DFT results

a-Si2N2O, reaction Si-N + HF → Si-F + H-N of one molecule with one Si-N bond, a single 1.75 Å bond taken as typical, Si under attack has 2 Si–O and 2 Si–N bonds, leaving N bridges 3 Si with angles of 131° and 132° to the attacked bond
functional: PBE0-D3(BJ) on r2SCAN+rVV10 geometries
remark: the same calculation in r2SCAN+rVV10 missed its lab check on reaction energies; a learned potential made the glass
energy of the product minus that of the free molecule plus the empty glass: 0.00 eV

fourth transition state in the aqueous cleavage of the Si-N bond of Si(NH2)2F-NHSiH3 (a cluster model of silicon nitride) by water, 2 further explicit waters, in pure water, associative path; at this point: H transfer
functional: B3LYP-D4/C-PCM
Si–N_LG distance (LG: leaving group): 2.004 Å
unsigned wavenumber of the imaginary mode: 664 cm^-1

free-standing (0001) film of 4 cation layers cut from layered hexagonal (P63/mmc) AlN, Miller indices referred to a 3.3 × 3.3 × 4.1 Å cell, clean surface
functional: HSE06 on r2SCAN+rVV10 geometries
remark: this method missed its lab check; the k-mesh can miss a band edge
ionisation energy from the bulk band edge (mean of both faces): 5.45 eV

reaction Al(C2H5)2(EtCp)* → Al(C2H5)2* + (EtCp)* on Al/Ir-terminated IrAl(110)
functional: RPBE//rev-vdW-DF2
Ea from the adsorbed reactant: 0.67 eV
ETS relative to the gas-phase reactant: -0.28 eV

bare Ru(0001), inhibitor layer of methanesulfonic acid (bound by MeSO3H → CH3SO3* + ½ H2), 1.57 nm² cell
functional: optB88-vdW//r2SCAN+rVV10
remark: r2SCAN+rVV10 missed its lab check on layers' densities and losses
saturation coverage, until sites run out or further molecules gain over 1.4 eV less than the first: 5.7 molecules per nm²

the gas-phase abstraction ScBr3 + H → ScBr2 + HBr
functional: CCSD(T)//ωB97X-D3(BJ)
remark: the same calculation in ωB97M-V missed its lab check on activation energies; the saddle lies below the separated products; its basis overbinds saddles with such heavy atoms, so the barrier is probably too low
Δ‡H at 298 K (doublet PES, referenced to separated reactants): 14.2 kJ/mol

reduced-density amorphous InGaZnO4 (ρ = 4.75 g cm⁻³), O atom (bonded to 1 In, 1 Ga and 2 Zn; 2.41 Å from the defect) at interstitial H (charge -1; as H on metal; nearest metals In at 1.9 Å, Zn at 1.9 Å, In at 2.3 Å, Ga at 3.1 Å and In at 3.3 Å)
functional: LAK on r2SCAN geometries
remark: such values missed their lab check; a learned potential made the glass; usually not the lowest form at this charge; includes a lasting rearrangement of the glass
C_Q (e²qQ/h) of ¹⁷O: -2.45 MHz

HfO2:Yb (Pca2₁, 6.25% cation-site substitution, 1.56% of O sites vacant for charge balance), zero external stress, single Hf30Yb2O63 SQS cell, concerted ferroelectric switching via tetragonal geometry
functional: HSE06 on r2SCAN+rVV10 geometries
remark: not checked against measurements; the tetragonal structure is distorted
polarisation switching barrier: 60.3 meV per formula unit

HCO on Cl/Rh(111) at an Cl precoverage of 6.0 atoms/nm², slab cell with a surface area of 1.01 nm²
functional: optB88-vdW//rev-vdW-DF2
remark: the same calculation in rev-vdW-DF2 missed its lab check on clean surfaces
formation energy (gas-phase references: CH4, H2O, H2): 1.44 eV

[001] symmetric tilt boundary Σ17(530) in Ir (fcc)
functional: RPBE
remark: the same calculation in r2SCAN missed its lab check
grain boundary energy: 1.766 J m-2

amorphous Al2O3 with 7.2 OH per nm², reaction O-H* + Mo(PhEt)2 → O-Mo(PhEt)(PhEt·H)* (Mo(PhEt)2 = bis(ethylbenzene)molybdenum) at a full inhibitor layer of acetylacetone (enol) (bound by Hacac + OH* → C5H7O2* + H2O; 3.6 per nm²), 1.11 nm² cell
functional: optB88-vdW//r2SCAN+rVV10
remark: not checked against measurements; a higher saddle may lie on the way; one patch of a glass that a learned potential made; the slab has a lower form
apparent activation energy relative to the separated reactants: 3.60 eV
shift of the transition-state energy by the inhibitor, inhibited less uninhibited surface, each at its best site: 3.57 eV

bixbyite In2O3, substitutional P on the O site, net charge +5, off-centre P in the optimised geometry, akin to an interstitial with an adjacent vacancy
functional: r2SCAN + T-matrix
remark: not checked against measurements; the defect's scattering is probably a little low; a weak resonance can come from the cell's size; rough, as an atom is too loosely held to be harmonic
resonance frequency for phonon scattering: 0.77 THz

the gas-phase ligand exchange SiCl(CH3)3 + Al(CH3)3 → Si(CH3)4 + Al(CH3)2Cl
functional: r2SCAN-D4//ωB97X-D3(BJ)
remark: not checked against measurements
ΔH‡ (298 K, singlet path, vs. separated reactants): 84.8 kJ/mol

rutile SnO2, substitutional C on the O site
functional: DD-RSH-CAM
remark: an unsure finite-size correction; the host's gap may be too wide
(+6/+4) thermodynamic transition level above the valence band edge: 2.31 eV
(+6/+4) thermodynamic transition level below the conduction band edge: 1.83 eV

aqueous oxidation of the Si-Si bond of SiH(GeH3)(SiH3)-SiH3 (a cluster model of SiGe) by peracetic acid, concerted oxidation with 3 additional explicit waters, etchant concentration 1 mol L⁻¹
functional: r2SCAN-D4/SMD//B3LYP-D4
remark: this method missed its lab check
G_rel of the reactant complex (RC) at 25 °C, with the infinitely separated reactants set to zero: 24.6 kJ/mol
Gibbs energy of the transition state relative to the separated reactants (2 Si-O bonds form, Si-Si breaks, O-O breaks and 4 H transfers, 25 °C): 73.5 kJ/mol
product-complex free energy at 25 °C, referenced to the free reactants: -437.7 kJ/mol

the reaction Si2H6* + Cl* → SiH3SiH2* + HCl* on Ru/Si-terminated CsCl-type RuSi(110)
functional: harmonic transition-state theory on r2SCAN+rVV10//rev-vdW-DF2
remark: the same calculation in rev-vdW-DF2 missed its lab check on barriers; a bond is so stretched that an adsorbate may be little more than its pieces
log10 of the reverse reaction rate per site in s⁻¹ at unit coverages and 300 °C: 12.9

the reaction AlClI* → AlCl* + I* on Al-terminated γ-TiAl(110)
functional: optB88-vdW//rev-vdW-DF2
remark: this method puts whole depositions too far uphill
ΔEr (each adsorbed species calculated separately): 0.15 eV

bare W(110), reaction HfCl4 → HfCl3* + Cl* at a full inhibitor layer of benzotriazole (bound by benzotriazole → C6H5N3*; 2.0 per nm²), 1.48 nm² cell
functional: r2SCAN+rVV10
TS bond length of the reacting Hf–Cl pair: 2.65 Å
TS bond length of the reacting Cl–W pair: 2.97 Å

organosilicate glass (SiCOH) with two methyl groups to three Si (modelled as Si27C18O45H54), reaction Si-O + H2 → Si-H + H-O of one molecule with one Si-O bond, at one 1.64 Å bond picked as typical, with the attacked Si bonded to 3 O and 1 C, and the leaving O to 2 Si at an angle of 138° to the bond
functional: r2SCAN on r2SCAN+rVV10 geometries
remark: not checked against measurements; the glass is a bond-switching model
relative energy ΔE of the reactant complex (free gas + empty glass = 0): 0.01 eV

La2Al3Ge4 (Cmce), r2SCAN structure, axes a < c < b
functional: LAK + Boltzmann transport with a constant mean free path
remark: not checked against measurements
three-axis-averaged transverse orbital Δρ/ρ(0) at Bℓ = 100 T nm (ℓ the mean free path): 2.8 %
three-axis-averaged transverse orbital Δρ/ρ(0) at Bℓ = 1000 T nm (ℓ the mean free path): 58 %
orbital LMR at B × MFP = 100 T nm (mean of three axes): 1.4 %
orbital LMR at B × MFP = 1000 T nm (mean of three axes): 22 %

the reaction C2H6* → C2H5* + H* on Mo/N-terminated β-Mo2N(001)
functional: harmonic transition-state theory on RPBE//rev-vdW-DF2
log10 of the reverse reaction rate per site in s⁻¹ at unit coverages and 300 °C: 6.7
log₁₀ of the surface reaction probability per collision from the gas phase at 300 °C: -12.4

MgAl2O4 spinel (Fd-3m), Li on Mg's site
functional: DD-RSH-CAM
remark: a lower state may be missing; this method missed its lab check on levels
full width at half maximum of the emission band at 300 K for electron capture at charge 0: 0.94 eV

gas-phase dissociative ionization e⁻ + InMe(nPr) → InMe + nPr⁺ (rearranged) + 2 e⁻
functional: ωB97M-V//ωB97X-D3(BJ)
remark: not checked against measurements
thermochemical onset at 0 K: 8.02 eV

single N2 molecule in an interstitial position in amorphous 1:2 In-Ga oxide, at the edge of a void, where it stays intact as N2 at net charge 0, neither N attached to a metal, electron chemical potential at the CBM, N2 gas reservoir
functional: HSE06 (relaxed in HSE06)
remark: a learned potential made the glass; not checked against measurements; without dispersion; one site in one model
formation energy in charge state 0: 1.53 eV